HSE06 hybrid DFT gives Y2PtZn (space group P4/mmm) a calculated band gap of 0.0 eV.
HISS+SOC gives monoclinic MgCdSi2Sb2P2 (space group #5) a calculated band gap of 1.4 eV.
HSEsol+SOC gives orthorhombic ZrAuCu2 (space group #25) a calculated band gap of 0.0 eV.
HSE06+D3(BJ) predicts that monoclinic ZnN6 (space group #14) (-1% biaxial strain in the (001) plane) has a calculated band gap of 4.9 eV.
GAM gives monoclinic AgTlSe2 (space group #12) a calculated band gap of 0.0 eV. In the lab, AgTlSe2 (phase not stated) shows a band gap of 0.72 eV.
HISS gives InGa2BP4 (space group R3m) (+1% biaxial strain in the (0001) plane) a calculated band gap of 1.2 eV.
r2SCAN+D4 predicts that monoclinic Ag2Al2STeSe2 (space group #5) has a calculated band gap of 1.8 eV.
HSE06@PBE gives monoclinic Ca2MgCd3Sb4 (space group #8) a calculated band gap of 0.9 eV.